Calculated properties

When the reaction Mo(CO)6 → Mo(CO)5* + CO* on CoSi2(111) (bare, Si-Co-Si termination) (A = 1.10 nm² per cell) is calculated with optB88-vdW//r²SCAN+rVV10 (remark: r2SCAN+rVV10 missed its lab check on barriers; a higher saddle may lie on the way; a lower, reacted state exists; includes a rearrangement of the surface; other bonds change too; the adsorbed molecule has a nearly broken bond), the reaction barrier from the adsorbed state is 0.19 eV. We ran transition-state theory on rev-vdW-DF2//r²SCAN+rVV10 on the reaction Ru(cymene)(chd) → Ru(chd)* + cymene* (Ru(cymene)(chd) = (1,3-cyclohexadiene)(p-cymene)ruthenium) at a full inhibitor layer of aniline (bound by aniline → C6H6N* + ½ H2; 4.5 per nm²) on bare TiN(100) (1.78 nm² cell, gas at 10 Pa) (remark: not checked against measurements; a surface atom is drawn up, over an unknown barrier; from a constrained structure, not a true saddle; its electronic state is in doubt; the final products' energy is unknown; with estimated vibrations) and found that its base-10 logarithm of the per-site net rate in s⁻¹ at 150 °C, assuming no competing reactions is -68.2, its base-10 logarithm of the per-site net rate in s⁻¹ at 250 °C, assuming no competing reactions is -55.6 and its base-10 logarithm of the per-site net rate in s⁻¹ at 350 °C, assuming no competing reactions is -47.1. We ran transition-state theory on ωB97M-V//r²SCAN+rVV10 on the reaction O-H* + Si(nPr)Cl3 → O-Si(nPr)Cl2* + HCl (Si(nPr)Cl3 = trichloro(propyl)silane) on amorphous HfO2 with 6.7 OH per nm² (1.19 nm² cell, gas at 10 Pa) (remark: r2SCAN+rVV10 missed its lab check on sticking probabilities; a higher saddle may lie on the way; one patch of a glass that a learned potential made; other bonds change too; the saddle may be that of another motion) and found that its common logarithm of the rate coefficient for the reverse process (per second) at 250 °C is 5.5 and its log10 of the reactive uptake coefficient at 250 °C is -0.7. When H2 adsorbed on amorphous SiO2 with 4.1 OH per nm² after the reaction O-H* + Ru(EtCp)(NC4H4) → O-Ru(EtCp)* + pyrrole (A = 1.45 nm² per cell) is calculated with ωB97M-V//r²SCAN+rVV10 (remark: not checked against measurements; one patch of a glass that a learned potential made; the precursor's own reaction is doubtful; the slab has a lower form), the adsorption energy for molecular (undissociated) adsorption, negative if favourable is -0.45 eV. When the reaction MoO2(acac)* + H2 → MoHO(OH)(acac)* on amorphous Si3N4 with 4.3 NH2 and 4.3 NH per nm², carrying the product of N-H* + MoO2(acac)2 → N-MoO2(acac)* + Hacac (supercell area 2.33 nm², p_gas = 10 Pa) is calculated with transition-state theory on HSE06-D3(BJ)//r²SCAN+rVV10 (remark: not checked against measurements; its edge-sharing tetrahedra may be unusually reactive; one patch of a glass that a learned potential made; the precursor's own reaction is doubtful; the product can fall back, so it assumes a further step that takes 1 s; the reference surface relaxed to a lower form; the slab has a lower form; with estimated vibrations), the base-10 logarithm of the per-site net rate in s⁻¹ at 150 °C, assuming no competing reactions is -17.4, the base-10 logarithm of the per-site net rate in s⁻¹ at 250 °C, assuming no competing reactions is -16.2, the base-10 logarithm of the per-site net rate in s⁻¹ at 350 °C, assuming no competing reactions is -15.4 and the base-10 logarithm of the per-site net rate in s⁻¹ at 450 °C, assuming no competing reactions is -14.9. We ran HSE06-D3(BJ)//r²SCAN+rVV10 on bis(cyclopentadienyl)ruthenium adsorbed on hydroxylated rutile SnO2(110), with 4.7 terminal OH and 4.7 bridging OH per nm² (1.29 nm² cell) (remark: not checked against measurements; an electron probably moves on adsorption; sensitive to the slab's thickness) and found that its adsorption energy for molecular (undissociated) adsorption, negative if favourable is -0.72 eV. When the reaction RuO4 → Ru* + O* + O* + O* + O* (in which further bonds part too) on clean Ta(110) (A = 1.23 nm² per cell) is calculated with r²SCAN+rVV10 (remark: not checked against measurements; other bonds change too), the reaction energy to the adsorbed products, relative to the separated reactants is -17.40 eV. We ran transition-state theory on r²SCAN+rVV10 on the reaction Mo(PhEt)2 → Mo(PhEt)* + PhEt* (Mo(PhEt)2 = bis(ethylbenzene)molybdenum) at a full inhibitor layer of acetylacetone (enol) (bound by Hacac → C5H7O2* + ½ H2; 3.3 per nm²), less one molecule per cell, on clean Mo(110) (supercell area 1.54 nm², p_gas = 10 Pa) (remark: not checked against measurements; a by-product's leaving isn't counted; a spectator ligand has slipped on or left its metal; from a constrained structure, not a true saddle; other bonds change too; the top may be a constrained point on the way into the layer; with estimated vibrations) and found that its base-10 logarithm of the per-site net rate in s⁻¹ at 150 °C, assuming no competing reactions is -24.1, its base-10 logarithm of the per-site net rate in s⁻¹ at 250 °C, assuming no competing reactions is -20.0 and its base-10 logarithm of the per-site net rate in s⁻¹ at 350 °C, assuming no competing reactions is -17.1.